Simulation summary

PBE+D3(BJ) predicts that Sb2STe2 (R3m) (remark: doubtful) has a CBM effective mass of 0.11 m0.
PBE+D3(BJ) gives Se2S (C2) a CBM effective mass of 0.19 m0.
r²SCAN predicts that ordered YSc0.5In0.5Al4N6 (Cm) has a CBM effective mass of 0.43 m0.
r²SCAN predicts that Ga3AlIn2N6 (P31m) has a CBM effective mass of 0.16 m0.
r²SCAN+rVV10 predicts that orthorhombic GeS (Pnma) has a CBM effective mass of 0.26 m0.
PBE+D3(BJ) gives Tl3Al3Se5Te (Cm) a CBM effective mass of 0.11 m0.
rev-vdW-DF2 predicts that a two-dimensional crystal of GeBi2Te4 (R-3m) (1 layer) has a CBM effective mass of 0.10 m0.
WC predicts that Pb3S2Se (Imm2) has a CBM effective mass of 0.15 m0.
r²SCAN predicts that Ca4Cl5F3 (P-43m) has a CBM effective mass of 1.31 m0.
WC predicts that ordered In0.5Al0.5P (P3m1) has a CBM effective mass of 0.35 m0.
PW91 predicts that Na4MgCdCl8 (P2/m) has a CBM effective mass of 0.49 m0.
GGA-PBE gives Sc3In2N5 (C2/m) a CBM effective mass of 0.48 m0.